Simulation summary

## InFe2Ta (space group #225)
HSE12s results
remark: without LO-TO splitting
top zone-centre optical mode: 295 cm⁻¹

## TiNbMo2 (space group Pm)
PET-OMat-S (machine-learned potential) results
remark: without LO-TO splitting
top zone-centre optical mode: 235 cm⁻¹

## Ag2ZnPbTe4 (space group I-4)
SevenNet-0 (machine-learned potential) results
remark: without LO-TO splitting
top zone-centre optical mode: 153 cm⁻¹

## SnBe2SiP4 (space group #82), +3% biaxial strain in the (001) plane, other dimensions held
r2SCAN results
remark: without LO-TO splitting
top zone-centre optical mode: 539 cm⁻¹

## ZnZrSc2 (space group #99)
PBEsol results
remark: without LO-TO splitting
top zone-centre optical mode: 213 cm⁻¹

## RhNb (space group #123), +1.6% biaxial strain in the (100) plane, other dimensions held
SevenNet-l3i5 (machine-learned potential) results
remark: without LO-TO splitting
top zone-centre optical mode: 131 cm⁻¹

## PdPt3 (space group #221), on the lattice of Pt3Ag
HSE06 results
remark: without LO-TO splitting
top zone-centre optical mode: 192 cm⁻¹

## ZnAgPt2 (space group #47)
LDA results
remark: without LO-TO splitting
top zone-centre optical mode: 221 cm⁻¹

## LuLiC2O6 (space group #148)
PBEsol results
remark: without LO-TO splitting
top zone-centre optical mode: 1433 cm⁻¹

## CaSc2Cu3 (space group P4/mmm)
r2SCAN results
remark: without LO-TO splitting
top zone-centre optical mode: 230 cm⁻¹

## PdLa2Mg2 (space group #139), on the lattice of Mg2Sc2Pd
r2SCAN results
remark: without LO-TO splitting
top zone-centre optical mode: 313 cm⁻¹

## Y2SiS (space group #123), on the lattice of Y2SiSe
HSE06 results
remark: without LO-TO splitting
top zone-centre optical mode: 287 cm⁻¹

## V6PdSi (space group Pm-3)
r2SCAN results
remark: without LO-TO splitting
top zone-centre optical mode: 328 cm⁻¹

## MgWPt2 (space group P4/mmm)
PBEsol results
remark: without LO-TO splitting
top zone-centre optical mode: 282 cm⁻¹

## Hf3BN2 (space group #71)
PBEsol results
remark: without LO-TO splitting
top zone-centre optical mode: 668 cm⁻¹

## R-Nb2O5 (space group C2/m)
BLYP results
remark: without LO-TO splitting
top zone-centre optical mode: 790 cm⁻¹
measured: highest zone-centre phonon 995 cm⁻¹ (N, 298 K)

## V2MoCr (space group Fm-3m), +1.5% uniaxial strain along [110]
HSE06 results
remark: without LO-TO splitting
top zone-centre optical mode: 328 cm⁻¹

## CuLaAl2 (space group #216)
PBEsol results
remark: without LO-TO splitting
top zone-centre optical mode: 258 cm⁻¹

## CdNbPd2 (space group P4/mmm)
r2SCAN results
remark: without LO-TO splitting
top zone-centre optical mode: 217 cm⁻¹

## GaAlAg2S4 (space group #82)
PBEsol results
remark: without LO-TO splitting
top zone-centre optical mode: 425 cm⁻¹

## BaPtAl3 (space group I4mm), on the lattice of BaPtSi3
PBEsol results
remark: without LO-TO splitting
top zone-centre optical mode: 373 cm⁻¹

## KCoSe2 (space group R3m)
PBEsol results
remark: without LO-TO splitting
top zone-centre optical mode: 268 cm⁻¹

## Ti2S (space group #194), on the lattice of Hf2S
r2SCAN results
remark: without LO-TO splitting
top zone-centre optical mode: 227 cm⁻¹

## BaPdZn2 (space group R-3m)
PBEsol results
remark: without LO-TO splitting
top zone-centre optical mode: 186 cm⁻¹